Computed values

Q: What does HSE06 give for a neutral Ni vacancy (site 1 of 4) in intermetallic Fe₄PdNi₇ [P1̄, no. 2] (vs. pure elements, 24 atoms/cell) (remark: doubtful: it includes the strain energy of another functional's geometry)?
A: The formation enthalpy is 1.62 eV.

Q: What does PET-MAD-S 1.6 (machine-learned potential) give for a neutral Zn interstitial in Hf5ZnSb3 [P63/mcm] (36-atom cell, from the pure elements)?
A: The formation enthalpy is 4.04 eV.

Q: What does r2SCAN give for a neutral O vacancy (site 7 of 8) in NiTeO₂ [P1, no. 1] (vs. pure elements, 32 atoms/cell) (remark: doubtful: it includes the strain energy of another functional's geometry)?
A: The formation enthalpy is 2.66 eV.

Task: estimate the PBEsol result for a neutral vanadium vacancy in intermetallic TaVMoRu [P4mm, no. 99] (vs. pure elements, 32 atoms/cell).
Answer: formation enthalpy 3.36 eV

Q: What does rVV10 give for a neutral S vacancy (next to 1 Pb and 2 Sn) in SnPbSSe [Pm, no. 6] (vs. pure elements, 32 atoms/cell)?
A: The formation enthalpy is 2.37 eV.

Q: What does r2SCAN give for the neutral C interstitial in intermetallic Ca₈AuBi₅ [I4̄, no. 82] (vs. pure elements, 28 atoms/cell)?
A: The formation enthalpy is 3.10 eV.

Task: estimate the HSE06 result for neutral antisite N on the Ru sublattice (next to 2 C and 1 N) in Ru₂Mo₂CN [Pm, no. 6] (vs. pure elements, 36 atoms/cell) (remark: doubtful: it includes the strain energy of another functional's geometry).
Answer: formation enthalpy 1.77 eV

Task: estimate the OFR2 result for neutral antisite B on the Fe sublattice (site 1 of 3) in Fe₇B₃ (iron boride) [P6₃mc, no. 186] (Fe-rich environment, 40 atoms per supercell) (remark: doubtful: it includes the strain energy of another functional's geometry).
Answer: formation enthalpy 2.96 eV

Task: estimate the r2SCAN+D3(BJ) result for a neutral Te vacancy in Cd4SSeTe2 [Pmm2] (32-atom cell, from the pure elements) (remark: doubtful: it includes the strain energy of another functional's geometry).
Answer: formation enthalpy 2.51 eV

Q: What does HSE06 give for a neutral Al interstitial in Ba3Au4Al4 [I-42m] (33-atom cell, from the pure elements) (remark: doubtful: it includes the strain energy of another functional's geometry)?
A: The formation enthalpy is 1.20 eV.

Q: What does r2SCAN give for a neutral In self-interstitial in intermetallic Au₁₂In₃Bi [Amm2, no. 38] (vs. pure elements, 32 atoms/cell) (remark: doubtful: the cell, or its vacuum, may be too small for this result)?
A: The formation enthalpy is 1.30 eV.

Q: What does r2SCAN give for neutral antisite Ti on the Zr sublattice (site 3 of 4) in ordered Zr₁.₂₅Ti₀.₇₅N [Pmm2, no. 25] (vs. pure elements, 36 atoms/cell)?
A: The formation enthalpy is -0.11 eV.

Task: estimate the r2SCAN+rVV10 result for a neutral Zr vacancy in ZrSn₂Se₆ (zirconium tin selenide) [P3̄m1, no. 164] (vs. pure elements, 36 atoms/cell).
Answer: formation enthalpy 7.34 eV

Q: What does HSE06 give for a neutral N vacancy (site 1 of 2) in Zr₅C₂N₃ [I4/mmm, no. 139] (vs. pure elements, 50 atoms/cell) (remark: doubtful: it includes the strain energy of another functional's geometry)?
A: The formation enthalpy is 3.28 eV.

Task: estimate the MS-PBEl result for the neutral Ar interstitial in intermetallic CaMgCu [Pbcm, no. 57] (vs. pure elements, 24 atoms/cell) (remark: doubtful: it includes the strain energy of another functional's geometry).
Answer: formation enthalpy 3.84 eV

Q: What does PBEsol give for a neutral O vacancy (next to 1 Ti and 2 V) in TiVO₄ (titanium vanadium oxide) [Pnc2, no. 30] (vs. pure elements, 24 atoms/cell)?
A: The formation enthalpy is 4.26 eV.